First-principles data

* gas-phase reaction Al(N(CH3)2)2(EtCp) → Al(cyclo[C(CHCH3)CHCHCHCH])(N(CH3)2) + HN(CH3)2: rev-vdW-DF2//PBE0-D3(BJ) (remark: not checked against measurements) enthalpy of reaction at 298 K 208.4 kJ mol⁻¹
* the reaction Al(N(CH3)3)* → Al* + N(CH3)3* on Al/Rh-terminated RhAl(110): optB88-vdW//rev-vdW-DF2 (remark: this method puts whole depositions too far uphill) energy change of the surface reaction, each species adsorbed on its own 0.38 eV
* Ce-doped tetragonal ZrO2 (P42/nmc) with 6.25% of the cation sites substituted, clamped to the polar phase's (111) plane at -2% biaxial strain, in its own lowest orientation, one quasi-random Zr30Ce2O64 cell: DFT-PBEsol (remark: the same calculation in r2SCAN+rVV10 missed its lab check) ΔE relative to the polar Pca2_1 film -2.6 meV per formula unit
* polar orthorhombic (Pca21) HfO2 with Si on 6.25% of the cation sites, clamped to the polar phase's (111) plane at -2% biaxial strain, in its own lowest orientation, one quasi-random Hf30Si2O64 cell: r²SCAN+rVV10 (remark: not checked against measurements) ΔE relative to the polar Pca2_1 film -0.8 meV per formula unit